## alpha-quartz germanium dioxide, H-vacancy pair ($\mathrm{H_{i}}$–$\mathrm{V_{O}}$), ground-state structure at each charge state q
HSE results
remark: not checked against measurements
transition level ε(-1/+1) measured from the VBM: 4.70 eV
dε(+1/-1)/dP, referenced to the VBM: -3 meV/GPa
pressure coefficient of E$_{C}$ − ε(+1/-1): 59 meV/GPa

## a-InZnO (In:Zn = 5:1), O atom (bonded to 3 In and 1 Zn; 3.20 Å from the defect) at interstitial H (charge +1; as a hydroxyl; nearest metals Zn at 2.2 Å, In at 2.5 Å, In at 2.5 Å, Zn at 2.7 Å and In at 2.8 Å)
HSE06 on r2SCAN geometries results
remark: such values missed their lab check; a learned potential made the glass
NQCC C_Q for ¹⁷O: -1.83 MHz

## C$_{2}$F$_{3}$⁻(g) → CF$_{2}$C⁻(g) + F(g), parent molecule: trifluorovinyl radical
ωB97M-V//ωB97X-D3(BJ) results
remark: not checked against measurements
energy of dissociation at 0 K: 4.60 eV

## dangling bond of Si3≡Si• type near the Si(001)/HfO$_{2}$ interface, 0.6 Å into the Si from interface 1, the upper (001) face of Si against HfO2, total charge 0, reaction: among the atoms of Si• + HF, a step that breaks Si-Si, Hf-F and O-H and forms Si-F, Si-H and O-Hf
r2SCAN+rVV10 results
remark: one path at one site in one model; an end point may not be fully relaxed; not checked against measurements
initial-state energy relative to the isolated neutral dangling bond and gas-phase HF: -1.13 eV
reaction energy at infinite separation of reactants and products: 0.46 eV

## Hf(NEtMe)4 adsorbed on amorphous HfO2 with 6.7 OH per nm², not dissociated, surface concentration 0.42E14 cm-2
ωB97M-V//r2SCAN+rVV10 results
remark: not checked against measurements; partly dissociated, with a bond stretched by over 18%; one small patch, and a learned potential made the glass; at best metastable, as a reacted form is lower in r2SCAN+rVV10
adsorption energy, negative when adsorption is favourable: -2.21 eV

## unpassivated clean AlAs(110) surface, reaction AsH2C(CH3)3(g) → AsHC(CH3)3* + H* (dissociative adsorption; AsHC(CH3)3 goes to the Al atom and H to the As atom) at two bonded surface atoms (bare Al and bare As), cell cross-section 1.36 nm² parallel to the surface
transition-state theory on ωB97M-V//r2SCAN+rVV10 results
remark: r2SCAN+rVV10 missed its lab check on barriers
log10[k(400 °C)/s⁻¹], starting from the adsorbed state: 1.8
log10[k(550 °C)/s⁻¹], starting from the adsorbed state: 3.9
log10[k(700 °C)/s⁻¹], starting from the adsorbed state: 5.3

## gas-phase reaction SiMeCl3 + H2O → SiCl3(OH) + CH4
ωB97M(2)//PBE0-D3(BJ) results
ΔrH(298 K): -89.6 kJ/mol

## hydroxylated monoclinic ZrO2(-111), with 4.5 bridging OH per nm², butanethiol adsorbed, 1.33 nm² cell
transition-state theory on ωB97M-V//r2SCAN+rVV10 results
remark: not checked against measurements; includes a rearrangement of the surface
Arrhenius activation energy of molecular desorption at 250 °C: 1.02 eV
decadic logarithm of the molecular desorption rate constant in s⁻¹ at 150 °C: 5.6
decadic logarithm of the molecular desorption rate constant in s⁻¹ at 250 °C: 8.0
decadic logarithm of the molecular desorption rate constant in s⁻¹ at 350 °C: 9.6
decadic logarithm of the molecular desorption rate constant in s⁻¹ at 450 °C: 10.7

## H-covered Al(111) at a coverage of 29.0 H atoms/nm², starting from the clean surface, simulation cell with a 0.83 nm² cross-section parallel to the surface
RPBE//r2SCAN+rVV10 results
remark: a rebuilt layer, which a real surface needn't reach; r2SCAN+rVV10 missed its lab check on level shifts
work function: 3.92 eV
ΔWF vs. unmodified surface: -0.10 eV

## beta-silicon nitride in P6$_{3}$/m, Se substituting for N ($\mathrm{Se_{N}}$), at the 2c position, 3 × Si at ⟨d⟩ = 1.73 Å
HSE results
remark: this method missed its lab check
most positive stable charge: 2 e
lowest thermodynamically stable charge state: -1 e

## electron-impact fragmentation of CClBrI$_{2}$ gas into the cation CClBrI⁺ and the atomic anion I⁻
PBE0-D3(BJ)//ωB97X-D3(BJ) results
remark: not checked against measurements
thermochemical threshold at 0 K: 6.32 eV

## a-InGaZnO$_{4}$ obtained at a quenching rate of 3 K ps⁻¹, Zn atom (bonded to 4 O at 1.90 to 2.08 Å), quenched sample no. 4, free of defects
r²SCAN results
remark: such values missed their lab check; a learned potential made the glass
⁶⁷Zn C_Q: 35.7 MHz
quadrupolar asymmetry parameter η$_{Q}$: 0.12

## the gas-phase ligand exchange Ni(CH2CHCH2)Cp + SiH2Cl2 → NiCpCl + SiH2ClCH2CHCH2
PBE0-D3(BJ)//ωB97X-D3(BJ) results
remark: not checked against measurements; spin-contaminated; part of the path wasn't followed, so the barrier may be higher
H(TS) − H(separated reactants) at 298 K on the singlet (S = 0) surface: 91.4 kJ/mol

## neutral Tc atom interacting with a neutral Sn atom in vacuum, lowest state found, E$_{int}$/V$_{nn}$, with V$_{nn}$ the nuclear repulsion energy
scalar-relativistic r2SCAN results
remark: not checked against measurements; r2SCAN's free Tc atom has a configuration that isn't the lowest in CCSD(T)
Coulomb screening factor for atoms 1.1 Å apart: 0.00558
Coulomb screening factor for atoms 1.2 Å apart: 0.00403
Coulomb screening factor for atoms 1.3 Å apart: 0.00288
Coulomb screening factor for atoms 1.4 Å apart: 0.00205
Coulomb screening factor for atoms 1.5 Å apart: 0.00143
Coulomb screening factor for atoms 1.6 Å apart: 0.000960

## orthorhombic titanium monosilicide in Pnma, interstitial B ($\mathrm{B_{i}}$) diffusion
r2SCAN+rVV10 on rescaled r2SCAN geometries results
remark: not checked against measurements
activation barrier for 3D migration neglecting zero-point vibrational energy: 2.05 eV
3D diffusion barrier with r2SCAN zero-point correction: 2.03 eV

## amorphous In-Ga-Zn-O (In:Ga:Zn = 1:4:1), O atom (bonded to 1 In and 2 Ga; 2.86 Å from the defect) at interstitial H (charge -1; as H on metal; nearest metals Zn at 1.6 Å, Ga at 1.8 Å, Ga at 2.7 Å, Ga at 3.4 Å and Ga at 3.4 Å)
r²SCAN results
remark: not checked against measurements; a learned potential made the glass; usually not the lowest form at this charge; without the cell's charged background, about 0.2 eV higher per unit of positive charge; with the core hole its sign may differ
initial-state O 1s core-level binding energy shift relative to the O average in the defect-free film: -0.58 eV
defect-induced initial-state shift in the O 1s binding energy of the same atom: 0.02 eV

## Pt(CH$_{3}$)$_{3}$ on the Si-terminated PtSi(011) surface (axes b < a < c)
RPBE//rev-vdW-DF2 results
remark: the same calculation in rev-vdW-DF2 missed its lab check; some starts fell apart, so it may be short-lived
ΔE$_{f}$ (vs. Pt(s), CH$_{4}$(g), H$_{2}$(g)): 2.47 eV

## gas-phase dissociative electron attachment e⁻ + HfMeCl3 → HfMeCl2 + Cl⁻
B2GP-PLYP-D3(BJ)//ωB97X-D3(BJ) results
remark: not checked against measurements
thermochemical threshold at 0 K: 1.95 eV

## cubic cobalt disilicide in Fm$\bar{3}$m, freestanding (100) thin film (t = 1.24 nm), 9 atomic layers thick, Si-terminated top and bottom, current in the [011] direction at 300 K
PBEsol on rescaled r2SCAN geometries results
remark: not checked against measurements
ballistic electrical conductance per unit width with a rigid -0.2 eV shift of the Fermi level: 14.0 G₀/nm
ballistic electrical conductance per unit width with a rigid -0.1 eV shift of the Fermi level: 14.2 G₀/nm
ballistic electrical conductance per unit width with a rigid +0.1 eV shift of the Fermi level: 12.5 G₀/nm
ballistic electrical conductance per unit width with a rigid +0.2 eV shift of the Fermi level: 11.7 G₀/nm

## hexagonal titanium diboride in P6/mmm, vacancy-mediated Ni diffusion, replacing titanium, with a titanium-site vacancy as its partner
PBEsol on r2SCAN geometries results
remark: not checked against measurements; may not be converged with the cell's size
vacancy–solute binding energy, positive for attraction: 0.11 eV

## tetragonal AlRe$_{2}$ in I4/mmm, O interstitial defect ($\mathrm{O_{i}}$)
r²SCAN results
remark: not checked against measurements
relative formation energy of O (most stable site = 0) under extreme Re-rich conditions, at which a native defect forms at no energy cost: 0.00 eV
relative formation energy of O (most stable site = 0) under extreme Al-rich conditions, at which a native defect forms at no energy cost: 0.00 eV
relative formation energy of O (most stable site = 0) at chemical potentials midway between the two limits: 0.00 eV

## dissociative electron ionisation of an isolated NbF$_{3}$Cl$_{2}$ molecule giving neutral NbF$_{3}$Cl, Cl⁺ and 2 outgoing electrons
r2SCAN-D4//ωB97X-D3(BJ) results
remark: not checked against measurements
thermochemical threshold at 0 K: 16.74 eV

## Hf interstitial near the m-HfO$_{2}$(001)/a-SiO$_{2}$ interface, host a-SiO$_{2}$, depth from interface 2: 1.1 Å, bonded neighbors: 5 O at q = +4, 6 O at q = -2
HSE results
remark: one site in one model; the defect moves or rebonds away from this site
net spin magnetic moment in charge state +3: 1 μ_B
nearest-neighbour distance of the Hf atom (Hf–O), q = +3: 1.902 angstrom
intrinsic atomic orbital charge, Hf atom, q = +3: 1.63 e
largest Hirshfeld atomic magnetic moment, on Si, in charge state +3: 0.66 μ_B

## amorphous In$_{2}$O$_{3}$ (a-In$_{2}$O$_{3}$), O atom (bonded to 3 In; to 4 In without the defect; 3.21 Å from the defect) at an O vacancy (charge +2; the missing O was bonded to 4 In; nearest metals In at 2.2 Å, In at 2.5 Å, In at 2.9 Å, In at 3.0 Å and In at 3.6 Å)
r²SCAN results
remark: not checked against measurements; a learned potential made the glass; without the cell's charged background, about 0.2 eV higher per unit of positive charge; with the core hole its sign may differ
initial-state O 1s core-level binding energy shift relative to the O average in the defect-free film: 0.01 eV
defect-induced initial-state shift in the O 1s binding energy of the same atom: -0.12 eV